DFT results

Formula; Functional; Remark; Interlayer mass-transport rate per path, exchange mechanism, downward, at 25 °C [s⁻¹]; Interlayer mass-transport rate per path, exchange mechanism, downward, at 100 °C [s⁻¹]; Interlayer mass-transport rate per path, exchange mechanism, downward, at 250 °C [s⁻¹]; Interlayer mass-transport rate per path, exchange mechanism, downward, at 400 °C [s⁻¹]
isolated Ir adatom at a close-packed step edge of Rh(100); transition-state theory on r2SCAN+rVV10 with PBEsol's prefactor; "this method missed its lab check on barriers; the program warned about an electronic state; the slab's magnetism may be an artefact; the prefactor is assumed, and may be tenfold off"; 0.0033; 3.1; 7800; 590000